We ran r²SCAN on O at the Σ11 (332)[1-10] symmetric tilt grain boundary of fcc Cu (one solute atom per 1.20 nm²) (remark: not checked against measurements) and found that its segregation energy of the interstitial solute to the free surface, referenced to an interstitial site in bulk Cu, most favourable site on either fracture surface (negative favours segregation) is -2.16 eV. We ran r²SCAN on O at the coincidence interface of Cu(111) with N-terminated TiN(111) (one solute atom per 0.66 nm², matched at 4:3 surface cells, rotated by 30°, TiN strained by -2.4% and -2.4%) (remark: not checked against measurements; an idealized interface, with no sites tried inside the TiN) and found that its EFS^seg, bulk Cu interstitial site to TiN fracture surface (negative if bound) is -0.78 eV. We ran r2SCAN+rVV10 on C at the coincidence interface of Cu(111) with two sheets of graphene (one solute atom per 0.66 nm², matched at 12:13 surface cells, rotated by 16.1°, graphene strained by -1.5% and -1.5%) (remark: not checked against measurements; an idealized interface, with no sites tried inside the graphene; may not be fully relaxed) and found that its fracture-surface segregation energy of an interstitial solute relative to bulk Cu, solute on the Cu side (negative if bound) is -0.28 eV.